First-principles data

formula; symmetry; case; functional; remark; result
indium monosulfide; No. 139; Va_S; hybrid DFT (HSE06); -; "transition level above valence band (+2/+1) 0.62 eV; transition level below conduction band (+2/+1) 0.00 eV; transition level above valence band (+1/0) 0.62 eV; transition level below conduction band (+1/0) 0.00 eV"
ordered In₀.₇₅Ga₀.₂₅N; No. 8; Va_N, 2a site at (0.43, 0, 0.1); r2SCAN with HSE06 band edges; further charges may be stable; "transition level above valence band (+1/0) 1.00 eV; transition level below conduction band (+1/0) 0.01 eV"